cubic SrPb3S4 in Pm-3m, no. 221
functional: PBE0-1/3
remark: doubtful: it includes the strain energy of another functional's geometry
alloy formation enthalpy from the Fm-3m parent compounds PbS and SrS: -16.28 meV per atom